Task: estimate the PBE0-D3(BJ) result for gaseous NbI2.
Answer: r(Nb-I) between the central atom and the ligand 2.644 angstrom, IAO charge on the central Nb 0.65 e and QTAIM charge on the central Nb 1.07 e

Task: estimate the harmonic transition-state theory on optB88-vdW//rev-vdW-DF2 result for Mo(C6H6)(CO)3* → Mo(C6H6)(CO)2* + CO* on Mo(110) precovered with 11.4 O atoms/nm² (simulation cell of 1.75 nm² in the surface plane) (remark: the same calculation in rev-vdW-DF2 missed its lab check on clean surfaces' barriers; the layer rearranges into a higher form than its reference, and a lower one may exist; the layer has a lower arrangement that the search missed).
Answer: log10 of the rate constant of the forward reaction in s⁻¹ at 200 °C 8.7, log10 of the rate constant of the forward reaction in s⁻¹ at 300 °C 9.4, log10 of the rate constant of the forward reaction in s⁻¹ at 400 °C 9.9 and log10 of the reverse rate coefficient in s⁻¹ per surface site at 300 °C, for unit coverages of the reacting species 1.3

Q: What does r2SCAN meta-GGA give for interstitial B paired with Ta substituting for Cu in Cu [Fm-3m] (supercell of 108 sites, pair distance 2.16 Å, 4 shared host neighbours, B with 5 neighbouring Cu) (remark: not checked against measurements; the lone B has another site of nearly the same energy)?
A: The Eb (positive if bound) is 0.219 eV.

Q: What does r2SCAN+rVV10 give for an adsorbed copper cluster of 6 atoms on single-layer WSe2 (not reacted with the substrate) (remark: this method missed its lab check)?
A: The energy of the heaped or upright form less the flat-lying form is -0.21 eV.

Task: estimate the HSE06 hybrid DFT result for a single O2 molecule in an interstitial position in amorphous 1:1 In-Zn oxide (at a void-edge site hosting molecular O2 (S = 1) at q = 0, neither O coordinated to a metal) (remark: a learned potential made the glass; not checked against measurements, and a related check on crystals missed; one site in one model).
Answer: effective correlation energy U_eff -0.24 eV

Q: What does HSE06 on r2SCAN geometries give for a Zn atom (bonded to 4 O; to 5 O without the defect; 2.03 Å from the defect) at an O vacancy (charge 0; the missing O was bonded to 2 Ga and 1 Zn; nearest metals Ga at 1.5 Å, Ga at 1.6 Å, Zn at 2.0 Å, Zn at 2.7 Å and Zn at 3.6 Å) in amorphous GaZnO_x (Ga/Zn = 1/2) (remark: such values missed their lab check; a learned potential made the glass)?
A: The nuclear quadrupole coupling constant C_Q of ⁶⁷Zn is 38.4 MHz.

Task: estimate the transition-state theory on r2SCAN+rVV10 result for the reaction O-H* + MoO2Cl2 → O-MoO2Cl* + HCl at a full inhibitor layer of tris(dimethylamino)(methyl)silane (bound by SiMe(NMe2)3 + H* → SiC5H15N2* + C2H7N; 1.8 per nm²) on amorphous Al2O3 film surface with an areal OH density of 7.2/nm² (1.11 nm² supercell, gas pressure 10 Pa) (remark: not checked against measurements; one patch of a glass that a learned potential made; other bonds change too; the slab has a lower form; with estimated vibrations).
Answer: Arrhenius activation energy for reaction from the adsorbed state (400 °C) 1.14 eV, log10 of the pre-exponential factor for the reaction from the adsorbed state in s⁻¹ at 400 °C 13.2, log10[k(400 °C)/s⁻¹] for the adsorbed precursor state reacting 4.7, log10 of the backward rate constant (s⁻¹) at 400 °C 9.9 and log10 of the probability of reaction per gas-surface collision at 400 °C -4.1

Q: What does r2SCAN+rVV10 give for ZrCp(NMe2)3 adsorbed on hydroxylated monoclinic HfO2(-111), with 2.3 terminal OH and 2.3 bridging OH per nm² (not dissociated, surface concentration 0.76E14 cm-2) (remark: not checked against measurements)?
A: The adsorbate binding energy Eb (more negative = stronger binding) is -1.59 eV.

Task: estimate the CCSD(T)-corrected RPA+rSE//r2SCAN+rVV10 result for H2S on Si(111) whose top Si atoms each carry one H (not dissociated, surface concentration 0.87E14 cm-2) (remark: not checked against measurements).
Answer: adsorbate binding energy Eb (more negative = stronger binding) -0.13 eV

Task: estimate the r2SCAN+rVV10 result for GaN, layered hexagonal, buckling suppressed by constraint, Sc dopant on 50% of cation sites (film constrained in plane to the (0001) net of the wurtzite phase, equibiaxial strain +1%, alloy modeled by one Ga24Sc24N48 SQS).
Answer: volume per cation site 23.49 Å^3, ratio of the c to the a lattice parameter 1.360 and σ∥ (mean in-plane stress, tensile positive) -12.3 GPa

Task: estimate the rev-vdW-DF2//r2SCAN+rVV10 result for the reaction Sn(acac)4* + 4 H* (on O) → Sn vacancy holding 4 H + Sn(acac)4(g) at a top Sn atom (originally bonded to 5 O) on bare rutile SnO2(110) (1.29 nm² cell) (remark: not checked against measurements; a state may be metastable; crowded by its periodic images; sensitive to the slab's thickness).
Answer: energy cost of releasing the etch product from the surface into the gas phase 3.26 eV

Q: What does r2SCAN+rVV10 on r2SCAN geometries give for cleavage through a sheet of Ge on Al sites in the (111) plane of Al [Fm-3m] (3.63 Ge per nm² or 1 per 4 primitive cells of the plane, neutral cell, cut between atomic planes 2.30 Å apart) (remark: not checked against measurements)?
A: The change in work of separation per Ge solute atom vs. the undoped crystal, without surface relaxation is -0.39 eV, the peak cohesive stress in unrelaxed cleavage, approximated by the stress at r2SCAN's peak-stress opening is 12.1 GPa and the relative change in cohesive strength vs. the pure crystal (estimated at the r2SCAN peak-stress separation) is -13.4 %.

Q: What does r2SCAN+rVV10 give for the band of the torsion of NH2 bonded to Al (mixed with the wag of NH2 bonded to Al; the higher in wavenumber of 2 such; one mode per cell) on AlN(0001) with a full mixed monolayer on the first-layer Al atoms (75% NH2, 25% NH3) (lateral cell size 1.0 nm²) (remark: not checked against measurements; the slab has an unscreened polarization field)?
A: The infrared intensity per cell for polarization perpendicular to the surface is 0.0 km/mol.

Task: estimate the rev-vdW-DF2 result for the reaction Ti(CH3CH(CH3)O)4(NH)* → Ti(CH3CH(CH3)O)4* + NH* on N/Ti-terminated TiN(100) (remark: the barrier may be too low, as DFT didn't follow the whole path).
Answer: Ti-N bond length in the transition state (breaking bond) 3.20 angstrom, magnitude of the TS imaginary frequency with the slab atoms held fixed 77 cm-1, net Bader charge of the adsorbate at the transition state -1.42 e and ZPE correction to the forward barrier 0.01 eV

Q: What does r2SCAN meta-GGA give for a Ga atom (bonded to 4 O; 3.89 Å from the defect) at an O vacancy holding one H (charge +1; as H on metal; the missing O was bonded to 3 Ga; nearest metals Ga at 1.8 Å, Ga at 2.0 Å, Ga at 2.2 Å, Ga at 3.1 Å and Zn at 3.1 Å) in amorphous In-Ga-Zn oxide (In:Ga:Zn = 1:4:1) (remark: not checked against measurements; a learned potential made the glass; without the cell's charged background, about 0.2 eV higher per unit of positive charge; with the core hole its sign may differ)?
A: The ΔEB(Ga 1s, initial state) with respect to the pristine-film Ga average is 0.40 eV and the Ga 1s binding energy shift without final-state effects, relative to the same atom in the absence of the defect is 0.39 eV.

Q: What does rev-vdW-DF2//r2SCAN+rVV10 give for the reaction RuCp2 → C10H9Ru* + H* (by C-H scission; RuCp2 = bis(cyclopentadienyl)ruthenium) on clean (0001) facet of Ru (lateral cell area: 1.01 nm²) (remark: not checked against measurements)?
A: The energy change of reaction from isolated reactants to adsorbed products is -2.27 eV.

Task: estimate the r2SCAN meta-GGA result for an O atom (bonded to 2 In and 1 Zn; 3.00 Å from the defect) at an O vacancy holding one H (charge -1; as H on metal; the missing O was bonded to 1 In and 2 Zn; nearest metals Zn at 1.6 Å, Zn at 1.9 Å, In at 2.0 Å, Zn at 3.0 Å and Zn at 3.1 Å) in amorphous phase of In-Ga-Zn-O with 1:1:2 cation stoichiometry (remark: not checked against measurements; a learned potential made the glass; it may ionize in a larger cell; metals trap two of the electrons, and in HSE06 such forms are almost never as stable as charge +1; without the cell's charged background, about 0.2 eV higher per unit of positive charge; with the core hole its sign may differ).
Answer: ΔEB(O 1s, initial state) with respect to the pristine-film O average -0.15 eV and O 1s binding energy shift without final-state effects, relative to the same atom in the absence of the defect -0.21 eV

Task: estimate the harmonic transition-state theory on optB88-vdW//rev-vdW-DF2 result for Rh(CH2CCH2)(CO)2* → Rh(CO)2* + CH2CCH2* over the Si-terminated (011) facet of RhSi (MnP-type structure, b < a < c) (remark: the same calculation in rev-vdW-DF2 missed its lab check on barriers).
Answer: log10 of the rate constant of the forward reaction in s⁻¹ at 200 °C 3.9, log10 of the rate constant of the forward reaction in s⁻¹ at 300 °C 5.6, log10 of the rate constant of the forward reaction in s⁻¹ at 400 °C 6.8 and log10 of the reverse rate coefficient in s⁻¹ per surface site at 300 °C, for unit coverages of the reacting species 4.6

Q: What does ωB97M-V//ωB97X-D3(BJ) give for the gas-phase dissociation InCl2(OH)⁺ → InCl2 + OH⁺ (remark: not checked against measurements)?
A: The ΔE of dissociation at 0 K is 5.84 eV.

Task: estimate the r2SCAN+rVV10 result for siloxane-bridged α-quartz SiO2(0001) with 1.4 HF/nm² adsorbed on the bare surface (lateral cell area of 1.44 nm²) (remark: a rebuilt layer, which a real surface needn't reach).
Answer: average Bader charge, before surface modification, on surface Si atoms that receive 1 added F 3.35 e, mean net atomic charge (Bader) after modification, surface Si with 1 added F neighbors 3.37 e, average backbond length to O before the modification for surface Si bound to 1 of the added F (intact backbonds only) 1.607 angstrom and post-modification average Si–O back-bond distance (unbroken bonds) at surface Si sites with 1 added F 1.606 angstrom

Task: estimate the HISS result for interstitial O in amorphous Ga2O3 (at a site where it rests at charge 0 as a peroxide ion, with O bonded to Ga at 1.95 Å, Ga at 2.01 Å, and O bonded to Ga at 2.02 Å, Ga at 2.13 Å) (remark: a learned potential made the glass; not checked against measurements, and a related check on crystals missed; one site in one model).
Answer: trap depth Ec − Et (0/2-) 1.93 eV and trap level Et − Ev (0/2-) 2.56 eV

Task: estimate the LAK on r2SCAN geometries result for a Zn atom (bonded to 4 O; 3.29 Å from the defect) at an O vacancy holding two H (charge 0; as two H on metals; the missing O was bonded to 1 In and 3 Zn; nearest metals Zn at 1.9 Å, Zn at 1.9 Å, In at 2.1 Å, Zn at 2.2 Å and In at 3.6 Å) in amorphous phase of In-Ga-Zn-O with 5:1:6 cation stoichiometry (remark: such values missed their lab check; a learned potential made the glass; the sign means little, as η is near 1).
Answer: nuclear quadrupole coupling constant C_Q of ⁶⁷Zn 12.7 MHz

Q: What does B2GP-PLYP-D3(BJ)//ωB97X-D3(BJ) give for the gas-phase ion-pair formation e⁻ + AlCl(OEt) → AlCl⁻ + OEt⁺ (rearranged) + e⁻ (remark: not checked against measurements)?
A: The minimum energy thermochemically required for the reaction at 0 K is 9.07 eV.

Q: What does PBE0-D3(BJ)/SMD//B3LYP-D4 give for the aqueous cleavage of the Ga-P bond of Ga(OH)2(H2O)-PH2 (a cluster model of GaP) by OH⁻ (1 further explicit water, etchant at 1 mol/L, an alternative to the lowest path found, hydrolysis) (remark: this method missed its lab check; the metal has fewer neighbors than in many solids, so may react far more easily than its film; the metal may hold too few waters; with so few waters the separated reactants lie too high, so the etchant seems too reactive; ωB97M-V's barriers on metals are below measured ones)?
A: The Gibbs free energy barrier at 25 °C (largest rise from the reactants or any preceding minimum) is 111.7 kJ/mol.